Computed values

## La$_3$Mn$_2$O$_{14}$Sb$_3$ in R$\bar{3}$m, bismuth dopant on an antimony site (BiSb), 1 of 6 replaced
r2SCAN+rVV10 results
total spin magnetic moment of the cell: 18 μ_B
largest atomic spin magnetic moment: 4.369 μ_B

## Li3CuCl4 in R3m, neutral Cl vacancy (site 3 of 4), 32-atom cell
r2SCAN+rVV10 results
total spin magnetic moment of the cell: 1 μ_B
largest atomic spin magnetic moment: 0.040 μ_B